Calculated properties

Q: What does ωB97M-V//ωB97X-D3(BJ) give for the gas-phase dissociative electron attachment e⁻ + Ti(NCO)(NMe2)3 → Ti(NMe2)3⁻ + NCO (remark: not checked against measurements; a ground state's spin is unsure)?
A: The thermochemical threshold energy at 0 K is 4.77 eV.

Task: estimate the r2SCAN+rVV10 result for the band of the in-plane vibration of H bonded to three Ir (the lower in wavenumber of 2 such; one mode per cell) at the reacting site before the step F* + H* → HF (earlier: HF dissociates at a bond to H) on adsorbate-free Ir(111) (cell covering 1.0 square nanometres) (remark: not checked against measurements).
Answer: infrared intensity (per cell, field normal to the surface) 0.0 km/mol

Q: What does RPBE//r2SCAN+rVV10 give for the etch step (*O)2SiF2 + HCOOH(g) → (*O)SiF2(OCHO) + *OH (HCOOH breaking the Si-O back bond; once the site has reacted with 1 HF) on α-cristobalite SiO2(101) with 4.9 single silanols per nm² (1.63 nm² cell) (remark: r2SCAN+rVV10 missed its lab check on barriers; a higher saddle may lie on the way)?
A: The transition-state energy (relative to the separated reactants) is 0.98 eV and the reverse barrier is 0.20 eV.

Q: What does DFT-LDA give for ZrO2:(Ge,Sn) in the polar Pca2₁ phase, on 3.12% and 3.12% of cation sites respectively (unstressed, one Zr30GeSnO64 SQS, uniform polarization inversion, SA-type oxygen displacement across the cation planes, Pbcm structure on the path) (remark: the same calculation in r2SCAN+rVV10 missed its lab check; real films switch at far lower fields)?
A: The intrinsic coercive field from the path's steepest slope (forward) is 14.7 MV/cm and the intrinsic coercive field from the path's steepest slope (backward) is 14.8 MV/cm.

Q: What does ωB97M-V/SMD//B3LYP-D4 with no outer waters give for the monocation [VO(H3SiO4)(H2O)4]⁺ in water solution (distorted octahedral, doublet, ligand bound by 1 O, protonated at O ×3; ligand, in any protonation state: silicate)?
A: The Wiberg bond order from V to the ligand's O is 0.60, the Wiberg bond order from V to oxo is 2.08, the lowest Wiberg bond order from V to water is 0.16 and the highest Wiberg bond order from V to water is 0.34.

Q: What does PBEsol on HSE06 geometries give for the N(O)–Hf(Al) center in corundum (aluminium oxide) (charge -1, spin 1/2, about C1 symmetry, nucleus: O with 3 Al at 1.79 to 1.99 Å and 1 Hf at 2.08 Å, 2.08 Å from the atom with the most spin) (remark: the sign means little, as η is near 1)?
A: The quadrupole coupling eQVzz/h of ¹⁷O is -2.21 MHz.

Q: What does HISS give for a •Si≡C3 center with O added close to the SiO2/4H-SiC{0001} interface of model 3 (0.7 Å deep in 4H-SiC, interface 1, Si-face (0001) 4H-SiC/SiO2) (remark: one site in one model; shallow levels aren't counted; a lower structure may be missing; the passivant also bonds to other atoms; the defect moves or rebonds away from this site)?
A: The stable charge with the Fermi level at the VBM of 4H-SiC is 1 e and the stable charge with the Fermi level at the CBM of 4H-SiC is -1 e.

Task: estimate the r2SCAN meta-GGA result for an In atom (bonded to 6 O; 3.92 Å from the defect) at interstitial H (charge +1; as a hydroxyl; nearest metals Zn at 2.3 Å, In at 2.6 Å, In at 2.6 Å, In at 2.6 Å and In at 3.0 Å) in a-In–Ga–Zn–O with cation ratio In:Ga:Zn = 3:1:1 (remark: such values missed their lab check, which had only other elements; a learned potential made the glass; the structure isn't a minimum in HSE06; includes a lasting rearrangement of the glass).
Answer: quadrupole coupling C_Q of ¹¹⁵In -311 MHz and field-gradient asymmetry η 0.41

Task: estimate the HSE06 (relaxed in HSE06) result for self-trapped holes (a peroxide at charge +2) in amorphous In-Ga-Zn oxide (In:Ga:Zn = 1:1:2) (average taken over sites lying at the VB edge E_V) (remark: a learned potential made the glass; not checked against measurements, and a related check on crystals missed).
Answer: effective correlation energy U -0.30 eV

Q: What does RPBE//rev-vdW-DF2 give for HCOOH on CH2CHCH2-precovered Rh(211) (2.8 CH2CHCH2/nm²) (1.07 nm² of surface per periodic cell) (remark: the same calculation in rev-vdW-DF2 missed its lab check on clean surfaces)?
A: The adsorption energy (negative if bound) is 0.36 eV and the change in adsorption energy from the clean surface (positive if weaker) is 0.74 eV.

Q: What does transition-state theory on PBEsol give for a single Mg adatom on Pd(100) (remark: the same calculation in r2SCAN+rVV10 missed its lab check on barriers)?
A: The rate per path of hopping in the easiest direction (25 °C) is 72 s⁻¹, the rate per path of hopping in the easiest direction (100 °C) is 11000 s⁻¹, the rate per path of hopping in the easiest direction (250 °C) is 3.4e+06 s⁻¹ and the rate per path of hopping in the easiest direction (400 °C) is 8.1e+07 s⁻¹.

Q: What does PW6B95-D3(BJ)//ωB97X-D3(BJ) give for an intermediate in the gas-phase ligand-exchange reaction Ta(CH3O)5 + Al(CH3)3 → Ta(CH3O)4(CH3) + Al(CH3O)(CH3)2 (spin singlet, original and newly formed bonds coexisting) (remark: not checked against measurements)?
A: The enthalpy at 298 K relative to the separated reactants is -127.4 kJ/mol.

Task: estimate the ωB97X-D3(BJ) result for the gas-phase ligand exchange TaH2(CH3O)3 + AlH3 → TaH3(CH3O)2 + AlH2(CH3O).
Answer: Ta-O distance (reacting bond in the first reactant) 1.88 Å, Ta-O Mayer bond order (reacting bond in the first reactant) 1.15, Hirshfeld charge on the Ta in the first reactant 0.70 e, Al-H distance (reacting bond in the second reactant) 1.59 Å, Al-H Mayer bond order (reacting bond in the second reactant) 0.95 and Hirshfeld charge on the Al in the second reactant 0.49 e

Q: What does rev-vdW-DF2 give for solid Ce2(OtBu)8 (crystal of discrete molecules packed in P21/c, 2 f.u. in the primitive cell) (remark: this method missed its lab check on differences between like compounds; melting and decomposition are ignored; this method overstates metal-organics' vapor pressures, on average over tenfold; a very soft mode may overstate the entropy and pressure; this functional's sublimation energies depend on the pseudopotentials)?
A: The log10 of the vapor pressure in Pa (25 °C) is -3.8, the log10 of the vapor pressure in Pa (50 °C) is -1.7, the log10 of the vapor pressure in Pa (100 °C) is 1.6, the log10 of the vapor pressure in Pa (150 °C) is 4.1 and the sublimation temperature at a vapor pressure of 1 Torr is 382 K.

Q: What does HSE06 on r2SCAN geometries give for a Ga atom (bonded to 4 O; 3.38 Å from the defect) at interstitial H (charge +1; as a hydroxyl; nearest metals Ga at 2.2 Å, Ga at 2.4 Å, Ga at 2.5 Å, In at 2.9 Å and Ga at 3.3 Å) in amorphous In-Ga oxide (In:Ga = 1:2) (remark: such values missed their lab check; a learned potential made the glass)?
A: The quadrupole coupling C_Q of ⁷¹Ga is 9.0 MHz.

Q: What does optB88-vdW//rev-vdW-DF2 give for the reaction CuI* → Cu* + I* on Al-terminated θ-CuAl2(001) precovered with 15.7 Al per nm² (1.46 nm² cell) (remark: this method puts whole depositions too far uphill; the surface itself rearranges; it may split as it lands; an adsorbed state may be short-lived)?
A: The reaction energy (each species adsorbed separately) is -0.17 eV.

Q: What does rev-vdW-DF2 give for an ordered monolayer of the amine C10H6F17N (R-NH2 → RNH2*, R = 1H,1H,2H,2H-perfluorodecyl) on clean θ-TaN(0001) (Ta-terminated) (molecular coverage 2.69 nm⁻², 1 per periodic cell) (remark: this kind of calculation missed its lab check; such tilts were far too large)?
A: The tilt of the tails from the surface normal is 50 degrees.

Q: What does HSE06 on r2SCAN geometries give for an O atom (bonded to 2 Ga and 1 Zn; 3.44 Å from the defect) at interstitial H (charge -1; as H on metal; nearest metals Ga at 1.6 Å, Zn at 1.9 Å, Ga at 3.0 Å, Ga at 3.3 Å and Ga at 3.6 Å) in amorphous Ga-Zn oxide (Ga:Zn = 2:1) (remark: such values missed their lab check; a learned potential made the glass; usually not the lowest form at this charge; includes a lasting rearrangement of the glass)?
A: The quadrupole coupling C_Q of ¹⁷O is 5.35 MHz.

Task: estimate the PBE0-D3(BJ)/SMD//B3LYP-D4 result for the aqueous cleavage of the Si-H bond of Si(SiH3)2(OH)-H (a cluster model of silicon) by F⁻ with NH4⁺ (3 further explicit waters, etchant at 1 mol/L, its parts already together, associative path) (remark: this method missed its lab check).
Answer: Gibbs energy barrier at 25 °C (largest rise from the reactants or any minimum reached first) 64.1 kJ/mol and log10 of the Eyring rate per bond in s⁻¹ (25 °C, 1 mol/L of preassociated etchant) 1.6

Task: estimate the HSE06 hybrid DFT result for an Au(Hf) center in ordered Hf0.5Zr0.5O2 [Pc] (M_tot = 1 μ_B at q = -4, M_tot = 0 μ_B at q = -5, metastable state at q = -4) (remark: one charge is never the lowest (negative U); it has rearranged away from the named sites; an unsure charge correction).
Answer: transition level above valence band (-4/-5) 3.67 eV and transition level below conduction band (-4/-5) 1.95 eV

Task: estimate the transition-state theory on HSE06-D3(BJ)//r2SCAN+rVV10 with a ωB97M-V cluster correction result for the etch step (*C)3CH + HF(g) → (*C)3CF + H2(g) (HF replacing H) on diamond(111) surface with a full monolayer of H, one per top C atom (computational cell spanning 0.88 nm² in the surface plane) (remark: r2SCAN+rVV10 missed its lab check on barriers).
Answer: log10 of the rate of crossing the barrier in s⁻¹ (from the gas at 1 Torr, per free site, 25 °C) -56.3, log10 of the rate of crossing the barrier in s⁻¹ (from the gas at 1 Torr, per free site, 250 °C) -30.4, log10 of the rate of crossing the barrier in s⁻¹ (from the gas at 1 Torr, per free site, 600 °C) -16.4 and log10 of the rate constant of crossing the barrier in s⁻¹ (from the adsorbed state, 25 °C) -49.5

Task: estimate the PBEsol on HSE06 geometries result for Ag on Sn's site in rutile SnO2 [P42/mnm] (charge 0, spin 1/2, about C2h symmetry, nucleus: Sn with 6 O at 2.02 to 2.07 Å, 3.74 Å from the atom with the most spin, mean of 2 alike) (remark: the isotropic part lacks core polarization).
Answer: isotropic ¹¹⁹Sn hyperfine coupling a 24.9 MHz and axial ¹¹⁹Sn hyperfine coupling b (A∥ = a + 2b) -5.08 MHz

Q: What does HSE06 hybrid DFT give for the Mg(Al)–Ca(Al) center in wurtzite aluminium nitride (charge +1, spin 3/2, about Cs symmetry, nucleus: Al with 4 N at 1.85 to 1.95 Å, 4.08 Å from the atom with the most spin, mean of 2 alike) (remark: a state with opposed spins is lower; the ground state is unsure; the isotropic part lacks core polarization)?
A: The principal ²⁷Al hyperfine value (smallest in size) is -6.58 MHz, the principal ²⁷Al hyperfine value (middle in size) is -7.51 MHz and the principal ²⁷Al hyperfine value (largest in size) is -7.52 MHz.

Task: estimate the HSE06 on r2SCAN geometries result for an H atom (of a hydroxyl; nearest O at 1.018 and 1.58 Å; its O has Ga at 1.89 Å (which has 4 O), Ga at 1.90 Å (4 O)) at interstitial H (charge +1; as a hydroxyl; nearest metals Ga at 2.3 Å, Ga at 2.5 Å, Ga at 2.6 Å, Ga at 3.0 Å and Ga at 3.2 Å) in amorphous InGaO_x (In/Ga = 1/5) (remark: such values missed their lab check, which had only other elements; a learned potential made the glass).
Answer: quadrupole coupling C_Q of ²H 0.156 MHz and field-gradient asymmetry η 0.17

Task: estimate the r2SCAN+rVV10 result for zinc blende ZnO with Na on 16.7% of the cation sites and Y on 16.7% of the cation sites (stress-free, one quasi-random Zn32Na8Y8O48 cell).
Answer: mean Bader charge of Zn 1.26 e, mean Bader charge of Y 2.14 e, mean Bader charge of Na 0.85 e and mean Bader charge of O -1.34 e

Task: estimate the r2SCAN+rVV10 result for the band of the rock of CH3 bonded to C (the 2nd highest in wavenumber of 3 such; 2 modes per cell) at the reacting site before the step O-H* + O-SiH2(NHtBu)* → (O)2SiH2* + tBuNH2 (earlier: SiH2(NHtBu)2 binds at O-H and loses NHtBu as tBuNH2) on amorphous InGaZnO4 with a surface OH density of 6.9 nm⁻² (cell covering 1.2 square nanometres) (remark: such values missed their lab check in r2SCAN+rVV10; one small patch, and a learned potential made the glass).
Answer: harmonic wavenumber (intensity-weighted mean) 1057 cm-1 and harmonic wavenumber with D in place of H 834 cm-1

Task: estimate the r2SCAN+rVV10 result for wurtzite ZnO:Ge with 2.08% cation-site substitution and 2.08% of cation sites vacant for charge compensation (σ = 0, Zn46GeO48 SQS (one configuration), homogeneous P reversal, wurtzite → h-BN-like → inverted wurtzite) (remark: not checked against measurements).
Answer: switching barrier 92.2 meV per formula unit, energy of the reversed state relative to the start, with the dopants left in place 0.0 meV per formula unit and spontaneous polarization (half the charge switched along c) 85.1 μC/cm²

Q: What does GGA-PBEsol give for wurtzite ZnS doped with 33.3% Ca on the cation sites (zero external stress, random alloy modelled by one Zn32Ca16S48 SQS) (remark: not checked against measurements)?
A: The electromechanical coupling kt² is 16.8 %.

Q: What does r2SCAN+rVV10 give for a free-standing (210) film of 8 cation layers cut from antipolar orthorhombic (Pbca) HfO2 (indexed on a 10.0 × 5.2 × 5.0 Å cell, with 3 H2O taken up on each face per 73 Å² cell) (remark: not checked against measurements)?
A: The energy relative to the bulk monoclinic (P21/c) phase and free H2O at 0 K is 218.3 meV per cation and the energy of the crystal that it was cut from relative to the bulk monoclinic (P21/c) phase is 24.0 meV per cation.

Task: estimate the rev-vdW-DF2 result for the reaction HCOOH* → CHOH* + O* on Mo(110) precovered with 2.7 CH2CHCH2 per nm² (1.12 nm² cell) (remark: not checked against measurements; an adsorbed state may be short-lived).
Answer: reaction energy (each species adsorbed separately) -1.17 eV

Task: estimate the r2SCAN ΔSCF on r2SCAN+rVV10 geometries result for a surface Cu atom (bonded to H and 9 Cu, and to Si of the adsorbate; 0.1 Å above the adsorbate-free surface's top heavy atom) beside the adsorbed product of the step SiH3(NiPr2) → SiH3* + NiPr2* on adsorbate-free Cu(111) (surface coverage 1.14 nm⁻²) (remark: its lab check passed, but had no case like this; the product may have lower forms).
Answer: core-level Cu 2p3/2 binding energy (from the Fermi level, calibrated to one measured line) 932.97 eV, core-level Cu 2p3/2 binding-energy shift (relative to the substrate's own line) 0.16 eV, initial-state part of the Cu 2p3/2 shift (relative to the substrate's own line) 0.21 eV and final-state (screening) part of the Cu 2p3/2 shift (relative to the substrate's own line) -0.05 eV

Task: estimate the ωB97M-V/C-PCM//B3LYP-D4 result for the aqueous cleavage of the Si-Si bond of SiHF-Si on an edge of a ten-atom cage cut from silicon and capped with H, as on a (100) face (a cluster model of silicon) by acid hydrolysis with H3O⁺ (3 further explicit waters, etchant at 1 mol/L, associative path) (remark: this method missed its lab check; probably too high, as the hydronium must stay beside the bond).
Answer: Gibbs energy of the reactant complex relative to the separated reactants (25 °C) 45.5 kJ/mol, Gibbs energy of the first transition state relative to the separated reactants (Si-O forms and 2 H transfers, 25 °C) 155.9 kJ/mol, Gibbs energy of the intermediate relative to the separated reactants (adduct, 25 °C) 152.4 kJ/mol, Gibbs energy of the second transition state relative to the separated reactants (Si-Si breaks and 2 H transfers, 25 °C) 183.3 kJ/mol and Gibbs energy of the product complex relative to the separated reactants (25 °C) -23.8 kJ/mol